At the r2SCAN+rVV10 level, PdTl2Br3F in Amm2 shows an occupation n_4p per Br atom of 5.3, an occupied Br 4p band center relative to the valence band maximum of -2.54 eV, an occupation n_2p per F atom of 5.6 and an occupied F 2p band center relative to the valence band maximum of -4.40 eV.
At the r2SCAN meta-GGA level, Al7Co5Sc6 in P6_3/mcm shows a Fermi-level density of states of 0.63 per eV per atom.